Computed values

When Ti9In3O2 (P-3m1) is calculated with HSE06, the N(E) within ~0.4 eV of EF is 0.572 states/eV per atom.
When Cu8 V1 (I4/mmm) is calculated with r2SCAN+D3(BJ)-ATM (remark: not the ground state), the N(E) within ~0.4 eV of EF is 0.495 states/eV per atom, the degree of spin polarisation around EF is 25.80 % and the maximum local spin moment is 2.107 Bohr magnetons.
We ran GFN1-xTB (tight binding) on Sb replacing Mo (site 2 of 2) in Mo2 S8 Ti1 W1 (Pmm2) (1 of 4 replaced) (remark: doubtful: it relaxed to a cell whose proportions differ from the given one's by over 8%) and found that its N(E) within ~0.4 eV of EF is 0.374 states/eV per atom.
We ran PBEsol on Sn replacing Sb (5-fold site) in La2 Ni4 Pt1 Sb3 (C222) (1 of 9 replaced) and found that its N(E) within ~0.4 eV of EF is 0.719 states/eV per atom.
When C1 N4 Nb2 Ti3 (I4mm) is calculated with mTASK, the N(E) within ~0.4 eV of EF is 0.350 states/eV per atom.
When Hg replacing Ga in Co1 Ga1 U1 (P-62m) (doped with 11.1% mercury) is calculated with r²SCAN (remark: doubtful), the N(E) within ~0.4 eV of EF is 0.960 states/eV per atom, the degree of spin polarisation around EF is 37.87 %, the total spin magnetic moment of the cell is 15.04 Bohr magnetons and the maximum local spin moment is 1.905 Bohr magnetons.
We ran HSE06 on Pb replacing Au in Au2 Nb1 (P6/mmm) (1 of 18 replaced) and found that its N(E) within ~0.4 eV of EF is 0.421 states/eV per atom.
We ran optB88-vdW on TaNb2WO8 (Imm2) and found that its N(E) within ~0.4 eV of EF is 0.414 states/eV per atom.
We ran HSE06 on N substituting for O in Sc3ZnO (Pm-3m) (1 in 7) and found that its N(E) within ~0.4 eV of EF is 0.342 states/eV per atom.
We ran HSEsol on As1 Cr1 Mo1 P3 (Cm) and found that its N(E) within ~0.4 eV of EF is 0.148 states/eV per atom and its MoCrAs4–MoCrP4 mixing energy (Cm endmembers as reference) is 39.58 meV atom⁻¹.
When Zn substituting for Mo in WC-type MoN (P-6m2) (5.56% Zn) is calculated with HSE06 (remark: doubtful: the cell isn't fully relaxed), the N(E) within ~0.4 eV of EF is 0.403 states/eV per atom.
We ran HSE12s on a neutral missing Al atom in Al2 Au8 Mg1 (P-1) (calculated in a cell of 33 atoms) and found that its N(E) within ~0.4 eV of EF is 0.236 states/eV per atom.
When P substituting for Se in 2H-NbSe2 (P63/mmc) (1 in 16) is calculated with LDA (remark: doubtful: the cells may differ in a second way, such as a distortion that only some of them made, so their differences needn't come from the stated change), the N(E) within ~0.4 eV of EF is 0.585 states/eV per atom.
We ran r²SCAN on Al replacing Ta in AlB2-type TaB2 (doped with 12.5% aluminum) and found that its N(E) within ~0.4 eV of EF is 0.292 states/eV per atom.
When Na1 Pd3 Si2 (Imm2) is calculated with HSE06, the N(E) within ~0.4 eV of EF is 0.176 states/eV per atom.
We ran vdW-DF-C09 on Co5Ag3 (Cmmm) and found that its N(E) within ~0.4 eV of EF is 1.254 states/eV per atom, its degree of spin polarisation around EF is -75.71 % and its maximum local spin moment is 1.677 Bohr magnetons.